Simulation summary

[PBEsol] (101) surface of α-cristobalite SiO2 with 4.9 Q³ silanols/nm², band of the N-C stretch of CH3 bonded to N (one mode per cell) at the reacting site after the step O-HfCl3* + MeNH2 → O-HfCl2(NHMe)* + HCl (earlier: HfCl4 binds at O-H and loses Cl as HCl), cell area 1.6 nm² (remark: not checked against measurements; another conformer than in r2SCAN+rVV10; the product may have lower forms; rough, from few k-points): infrared intensity per cell, sum of the two in-plane polarizations = 32 km/mol
[transition-state theory with Eckart tunneling on CCSD(T)//ωB97X-D3(BJ)] exchange reaction SiH2Br2(g) + AlH3(g) → SiH3Br(g) + AlH2Br(g) (remark: not checked against measurements; overstated, as the saddle lies below the reactants; its basis overbinds saddles with such heavy atoms, so the barrier is probably too low): log₁₀ of the second-order rate constant (cm³ molecule⁻¹ s⁻¹) in the infinite-pressure limit at 100 °C = -14.3, log₁₀ of the second-order rate constant (cm³ molecule⁻¹ s⁻¹) in the infinite-pressure limit at 200 °C = -14.1, log₁₀ of the second-order rate constant (cm³ molecule⁻¹ s⁻¹) in the infinite-pressure limit at 300 °C = -13.9, log₁₀ of the second-order rate constant (cm³ molecule⁻¹ s⁻¹) in the infinite-pressure limit at 400 °C = -13.8
[HSE06] ScAl7N8 (space group Cm), Bi on Al's site, an ordered alloy, on the 2a site with 4 N neighbours at a mean 1.91 Å (remark: spin-orbit coupling matters here, and is left out; a charge may not be stable; the host's gap may be too narrow): acceptor ionization energy (0/-) = 4.28 eV, acceptor level (0/-) below Ec = 1.07 eV, double acceptor level (-/2-) above Ev = 4.45 eV, double acceptor level (-/2-) below Ec = 0.90 eV
[transition-state theory on r2SCAN+rVV10] single Ge atom adsorbed on Zn(0001) (remark: this method missed its lab check on barriers): per-path rate constant for hopping in the lowest-barrier direction at 25 °C = 3.1e+10 s⁻¹, per-path rate constant for hopping in the lowest-barrier direction at 100 °C = 7.6e+10 s⁻¹
[RPBE on r2SCAN geometries] Ta5N6 (space group P63/mcm), Co migration by the interstitial mechanism (remark: not checked against measurements; a lower path may be missing; may be a little too low, as the path may rely on the cell's periodic images): in-plane migration barrier, (001) plane = 3.27 eV, Em (3D), upper bound = 5.79 eV, dissolution energy of Co at the rate-limiting saddle point (reference: bulk cobalt) = 6.15 eV
[PBEsol on rescaled r2SCAN geometries] TaN (space group P-62m), B_i, B pushes one N aside and takes its lattice position, B2H6/H2 atmosphere at 1 bar of each gas, barring compound formation (remark: not checked against measurements): log₁₀ ceq (dissolved B atoms per host atom, T = 100 °C) = -37.6, log₁₀ ceq (dissolved B atoms per host atom, T = 400 °C) = -18.4, log₁₀ ceq (dissolved B atoms per host atom, T = 800 °C) = -9.4
[r2SCAN+rVV10//rev-vdW-DF2] the reaction Al(N(CH3)2)3Cl* → Al(N(CH3)2)2Cl* + N(CH3)2* on Al-terminated NiAl(100) (remark: this method puts whole depositions too far uphill): reaction energy for separately adsorbed reactants and products = -0.72 eV
[harmonic transition-state theory on RPBE//rev-vdW-DF2] reaction Rh(C2H4)2(acac)* → Rh(CH3C(O)CHC(CH2)O)(C2H4)2* + H* on Rh(211) precovered with 1.7 acac per nm², 1.78 nm² cell, acac: acetylacetonate (remark: any barrier to entering the layer is left out; may be too fast, as any rise to the separated fragments isn't counted): log10(sr) at 300 °C, with sr the reactive sticking coefficient without blocking by the layer = -30.2